* hydrogen-passivated Si(100)-2×1 surface with one hydrogen atom on each dimer atom, etch step (*Si)2(*SiH)SiH + HCl(g) → (*Si)2SiHCl + *SiH2 (HCl breaking the Si-Si dimer bond; doped with P; P in place of a subsurface Si, two bonds from the site), in-plane cell area of 1.18 nm²: transition-state theory on r2SCAN+rVV10 (remark: this method missed its lab check on barriers; a state is metallic, and so sensitive to the k-mesh; for very heavy doping, and the dopant's effect is uncertain by about 0.1 eV) decadic logarithm of the barrier-crossing rate constant in s⁻¹ from the adsorbed state at 25 °C -7.0, decadic logarithm of the barrier-crossing rate constant in s⁻¹ from the adsorbed state at 250 °C 1.5
* SiH2I2 + HN(CH3)2 → SiHI2N(CH3)2 + H2 (gas-phase protonolysis): PW6B95-D3(BJ)//ωB97X-D3(BJ) (remark: the same calculation in ωB97M-V missed its lab check on activation energies) activation enthalpy ΔH‡ at 298 K for the singlet pathway from isolated reactants 111.1 kJ/mol
* amorphous In-Ga-Zn-O (In:Ga:Zn = 4:1:1), In atom (bonded to 4 O and 1 H; to 5 O without the defect; 2.12 Å from the defect) at an O vacancy holding one H (charge +1; as H on metal; the missing O was bonded to 3 In; nearest metals In at 2.1 Å, In at 2.2 Å, In at 2.2 Å, In at 3.0 Å and In at 3.5 Å): r²SCAN (remark: not checked against measurements; a learned potential made the glass; without the cell's charged background, about 0.2 eV higher per unit of positive charge; with the core hole its sign may differ) In 1s binding energy shift in the initial-state approximation, relative to the In mean in the pristine film 0.65 eV, initial-state contribution to the In 1s binding energy shift, referenced to the same atom with no defect present 0.62 eV
* polar orthorhombic (Pca21) Hf0.5Zr0.5O2 with Er on 6.25% of the cation sites and compensating vacancies on 1.56% of the O sites, clamped to the polar phase's (111) plane at +2% biaxial strain, in its own lowest orientation, one quasi-random Hf15Zr15Er2O63 cell: r2SCAN+rVV10 effective coordination of Er atoms 6.3, average bond length of Er 2.264 Å, effective coordination of Hf atoms 6.6, average bond length of Hf 2.141 Å, effective coordination of Zr atoms 6.5, average bond length of Zr 2.149 Å
* aqueous conversion of [Zr(C7H5O3)(OH)3(H2O)2] (distorted octahedral, singlet, ligand bound by 1 carboxyl O, protonated at phenolic O) to [Zr(C7H4O3)(OH)2(H2O)2] (octahedral, singlet, ligand bound by 1 carboxyl O and 1 phenolic O), balanced by liquid water; ligand, in any protonation state: salicylate: LC-ωPBE-D3(BJ)/SMD//B3LYP-D4 with no outer waters (remark: not checked against measurements) standard Gibbs energy difference (products − reactants) at 25 °C -7.0 kJ/mol
* a shorted capacitor of tetragonal (P42/nmc) ZrO2 (100) between O-ended IrO2(100) electrodes, 8 cation planes thick, clamped to the polar phase's lattice, pseudocubic indices, fourfold axis in the plane along the polar phase's long axis, rutile IrO2 strained to fit the film, single domain: PBEsol with a finer k-mesh on r2SCAN+rVV10 geometries (remark: not checked against measurements; an electrode reconstructed in the reference capacitor; an interface reacted in the reference capacitor; the film didn't stay polar in the reference capacitor) energy relative to the same capacitor with a film that started polar -1 meV per formula unit
* W at the coincidence-site interface formed by joining Rh(111) to Ti(0001), Γ = 1/1.00 atoms/nm², 16:13 interface supercell, twisted by 13.9°, Ti lattice strained 1.6% and 1.6%: PBEsol (remark: the same calculation in r2SCAN missed its lab check; an idealized interface, with no sites tried inside the Ti; the conductor would break within itself first) Rice-Wang embrittlement energy per solute atom, signed negative for embrittlers and positive for cohesion enhancers, solute ending up on the Rh fracture surface -0.48 eV
* surface reaction AlHI* → AlI* + H* on the Al-terminated γ-TiAl(110) surface: r2SCAN+rVV10//rev-vdW-DF2 (remark: the same calculation in rev-vdW-DF2 missed its lab check; no saddle, as the path falls straight to the products; the slab's lower magnetic state isn't used) activation energy along the proposed path, from the adsorbed reactant 0.16 eV
* a-GaZnO (Ga:Zn = 1:5), O atom (bonded to 1 Ga and 2 Zn at 1.85 to 1.98 Å), quenched sample no. 3, free of defects: LAK on r2SCAN geometries (remark: such values missed their lab check; a learned potential made the glass) ¹⁷O C_Q 4.51 MHz
* In2O3 in the amorphous phase, O atom (bonded to 4 In at 2.14 to 2.27 Å), quenched sample no. 6, free of defects: r2SCAN with semicore states (remark: such values missed their lab check; a learned potential made the glass) ¹⁷O C_Q -1.41 MHz
* intermediate in the aqueous cleavage of the Ge-Ge bond of Ge(OGeH3)(GeH3)2-GeH3 (a cluster model of germanium under its native oxide) by HF, 3 further explicit waters, etchant at 1 mol/L, direct path with no adduct; at this point: with the bond broken and a new group on the center: ωB97M-V/SMD//B3LYP-D4 partial charge on the central Ge from IAO population analysis 0.94 e, IAO charge q(Ge) of the leaving atom -0.30 e, Wiberg bond index of the newly formed Ge–F bond 0.58
* glassy AlOF, ligand transfer F* + AlCl3 → Cl* + AlFCl2, which hands Cl to a top Al atom (originally bonded to 4 F and 2 O), cell area 1.39 nm²: rev-vdW-DF2//r2SCAN+rVV10 (remark: r2SCAN+rVV10 missed its lab check on barriers; a higher saddle may lie on the way; one site of one small amorphous model; the saddle covers only part of the step; the saddle may be that of another motion; the starting site has a lower form) activation energy from the adsorbed state 1.09 eV, ΔETS (relative to the separated reactants) -0.36 eV, reverse barrier from the adsorbed products 1.07 eV
* amorphous In-Ga-Zn oxide (In:Ga:Zn = 3:2:1), H atom (of a hydroxyl; nearest O at 1.002 and 1.71 Å; its O has In at 2.20 Å (which has 6 O), In at 2.21 Å (5 O)) at interstitial H (charge +1; as a hydroxyl; nearest metals In at 2.4 Å, In at 2.6 Å, Ga at 3.0 Å, In at 3.1 Å and In at 3.3 Å): r²SCAN (remark: such values missed their lab check, which had only other elements; a learned potential made the glass) ²H quadrupolar coupling constant (C_Q) 0.191 MHz, asymmetry ηQ of the quadrupole coupling tensor 0.12
* periclase (MgO), substitutional chromium impurity at the magnesium site, 0 charge state, total spin 2, point group close to D4h: r2SCAN on HSE06 geometries net unpaired spin on all chromium atoms combined 3.64 electrons, net unpaired spin on all magnesium atoms combined 0.04 electrons, net unpaired spin on all oxygen atoms combined 0.32 electrons
* reaction Ge(GeH3)2F-GeH3 + OH⁻ (Ge-Ge cleavage, aqueous, Ge cluster model), associative pathway, 3 additional explicit waters, etchant concentration 1 mol/L: LC-ωPBE-D3(BJ)/SMD//B3LYP-D4 (remark: this method missed its lab check; ωB97M-V's barriers for Ge and SiGe are far above those from measured etch rates) maximum Gibbs energy rise from the reactants or any minimum to a later transition state at 25 °C 101.5 kJ/mol, log₁₀(k_TST/s⁻¹) per bond (25 °C, [etchant] = 1 M) -5.0
* OH-terminated α-Al2O3(0001) with 15.3 bridging OH nm⁻², band of the antisymmetric C-H stretch of CH3 bonded to Si (6 modes per cell) at the reacting site before the step O-SiMe3* + TiCl4 → O-TiCl3* + SiMe3Cl (earlier: SiMe3(NMe2) binds at O-H and loses NMe2 as HNMe2), simulation cell of 1.4 nm²: PBEsol mean bond distance of the stretching bonds 1.105 Å
* a-InZnO (In:Zn = 2:1), In atom (neighbours O at 2.09, 2.11, 2.16, 2.20 and 2.25 Å; nearest metal In at 3.20 Å; 3.62 Å from the defect) at an O vacancy with one H 3.6 Å away (charge 0; as H on metal; the missing O was bonded to 3 In; the metals nearest to the vacant site are In at 2.0 Å, In at 2.0 Å, In at 2.7 Å, In at 3.4 Å and In at 3.5 Å): r²SCAN (remark: a learned potential made the glass; it may ionize in a larger cell; this form is never the stable one in HSE06) s-projected atomic spin population (PAW sphere) 0.002 electrons, p-projected spin density integrated over the atomic PAW sphere 0.001 electrons, d-orbital spin population in the atom's PAW sphere 0.001 electrons
* zinc-blende AlP in F-43m, substitutional iodine impurity at the phosphorus site: HSE06 (remark: a further charge may be stable) highest stable charge state 2 e, q_min (lowest stable charge state) 0.00 e
* otherwise uncovered (110) surface of GaAs, reaction SH* → S* + H* (decomposition of an adsorbed fragment; the group's H moves to a surface As atom that is bonded to its site) at two bonded surface atoms (Ga-SH and As-H), surface supercell of 1.35 nm²: transition-state theory on r2SCAN+rVV10 (remark: this method missed its lab check on barriers) log10 of k in 1/s for the activated step at a temperature of 400 °C -1.3, log10 of k in 1/s for the activated step at a temperature of 550 °C 1.3, log10 of k in 1/s for the activated step at a temperature of 700 °C 3.0
* clean CoSi2(111) with the surface stacking sequence Si/Co/Si, surface Co atom (bonded to 7 Si, and to C of the adsorbate; 0.5 Å below the adsorbate-free surface's top heavy atom) beside intact adsorbed Co2(CO)8, adsorption density 0.91 nm⁻²: RPBE ΔSCF on r2SCAN+rVV10 geometries (remark: its lab check passed, but had no case like this; at best metastable, as a reacted form is lower) XPS chemical shift of Co 2p3/2 from the substrate component 0.29 eV
* cleavage of the Si–O bond in the Ga silicate model cluster SiF3-OGa(OH)2(H2O) by aqueous OH⁻, associative pathway, 3 additional explicit waters, etchant concentration 1 mol/L: PBE0-D3(BJ)/SMD//B3LYP-D4 (remark: this method missed its lab check; the vibrations don't confirm a saddle; includes the metal's uptake of water; the metal may hold too few waters; forms with a further bridge, which can be much lower, were left out) G_rel of TS4 (Si-O scission, H transfer, T = 25 °C, isolated reactants as zero) -36.1 kJ/mol
* antiparallel bilayer of MgBr2 on ZrSe2 with AbC CbA stacking, stacking sequence read from the bottom up, capital letters denote anions, lattice-matched by strain: optB86b-vdW (remark: not checked against measurements; sensitive to the choice of valence shells) relative stacking energy (AbC AcB set to zero) 64.93 meV per unit cell, vdW gap d_vdW (atomic plane to atomic plane) 3.733 Å
* the reaction CHOH* → CH* + OH* on Al/Cu-terminated η2-CuAl(001) (axes b < c < a): harmonic transition-state theory on rev-vdW-DF2 (remark: this method missed its lab check on barriers) log10 of the forward rate constant in s⁻¹ at 200 °C 11.2, log10 of the forward rate constant in s⁻¹ at 300 °C 11.6, log10 of the forward rate constant in s⁻¹ at 400 °C 11.9, log10 of the reverse rate coefficient in s⁻¹ per surface site at 300 °C, for unit coverages of the reacting species -1.9
* a Mo vacancy near the interface of amorphous SiO2 on monolayer MoS2, 3.1 Å into the monolayer MoS2 from interface 1, at a site bonded to 6 S: HISS (remark: one site in one model; includes a wider rearrangement of the stack; the carrier is trapped on other atoms nearby; a broken-symmetry spin state; the same calculation in HSE06 missed its lab check) Et − EV (0/-1, ML MoS2) 1.00 eV, Et − EV (-1/-2, ML MoS2) 1.47 eV
* Ge diffusion along the coincidence interface of Rh(111) with Al-terminated α-Al2O3(0001), 3:1 supercell match, relative rotation 30°, with the strain (-2.2% and -2.2%) applied to Al2O3: r²SCAN (remark: this method missed its lab check; an idealized interface; the cell's two interfaces act on each other across the thin layer) migration energy of the Ge–vacancy pair on Rh sites along [-101] 1.22 eV, migration energy of the Ge–vacancy pair on Rh sites along [1-21] 1.22 eV
* substitutional zirconium on an tungsten site in a-W39Si23N38, mean value over the sites sampled: r²SCAN (remark: a learned potential made the glass) atoms-in-molecules (AIM) charge on Zr 1.69 e, Bader atomic volume of Zr 12.6 Å3, magnetic moment of Zr 0 Bohr magnetons, nearest-neighbor distance of Zr 2.15 Å
* aqueous cleavage of the Si-Si bond of SiF-Si across the dimer of a nine-atom cage cut from Si(100) and capped with H (a cluster model of silicon) by F⁻, associative pathway, 3 additional explicit waters, etchant concentration 1 mol/L: ωB97M-V/C-PCM//B3LYP-D4 (remark: this method missed its lab check) maximum Gibbs energy rise from the reactants or any minimum to a later transition state at 25 °C 31.2 kJ/mol, log₁₀(k_TST/s⁻¹) per bond (25 °C, [etchant] = 1 M) 7.3
* AlN(10-10) (bare), gain peak (mostly the antisymmetric deformation of CH3 bonded to N) in the infrared difference spectrum (after less before, reacting groups only, field normal to the surface, 20 cm-1 line width) of the step Hf(NMe2)4 → Hf(NMe2)3* + NMe2*, simulation cell of 0.9 nm²: r2SCAN+rVV10 (remark: the product may have lower forms) harmonic vibrational frequency 1512 1/cm
* aqueous cleavage of the Si-O bond of Si(CH(CH3)2)(OH)2-OSiH3 (a cluster model of a low-k film or a silane's monolayer) by water (helped by H3PO4), associative pathway, 3 additional explicit waters, etchant concentration 1 mol/L: ωB97M-V/SMD//B3LYP-D4 (remark: this method missed its lab check) Gibbs free energy of the product complex relative to the separated reactants at 25 °C 38.2 kJ/mol
* amorphous HfO2 on amorphous InGa3Zn2O8, Hf atom (bonded to 8 O at 2.00 to 2.60 Å; 3.4 Å from the defect's centre; 3.0 Å into the amorphous HfO2 from the interface) at an O vacancy with added N (charge +5; 0.3 Å into the amorphous HfO2 from the interface) in a stack: HSE06 ΔSCF (remark: atoms' shifts narrowly missed their lab check; one small model of the interface; includes a wider rearrangement of the stack; atoms move off their sites; the frozen core made Hf's shifts 21% too large in test molecules) Hf 4f binding energy shift relative to the average inside the defect-free amorphous HfO2 0.78 eV
* zinc-blende CdTe, substitutional antimony impurity at the tellurium site, dopant-favourable growth limit, (Δμ_Sb, Δμ_Te) = (0, -0.87) eV with respect to the elements: r2SCAN+rVV10 with HSE06 band edges (remark: not checked against measurements) E_f(q = +1, EF = E_VBM) 1.10 eV, E_f(q = -1, EF = E_VBM) 1.48 eV, defect formation energy with EF halfway between the VBM and CBM 0.69 eV
* monoclinic HfO2 in P21/c, substitutional lanthanum impurity at the hafnium site complexed with lithium at an interstitial site, charge +1, spin 1/2, about C1 symmetry, nucleus: O with 1 O at 2.13 Å and 4 Hf at 2.18 to 2.73 Å, with the most spin: DD-PBE0 on HSE06 geometries isotropic ¹⁷O hyperfine constant A_iso -67.2 MHz, ¹⁷O dipolar hyperfine coupling T (A∥ = a_iso + 2T) -94.2 MHz, CQ(¹⁷O) -9.08 MHz, spin density integrated over the atom's Voronoi cell 0.579 electrons